HISS gives a two-dimensional crystal of triclinic ordered ReS₀.₅Se₀.₅Te (space group P-1) (3L) a mean electron effective mass of 1.65 m_e.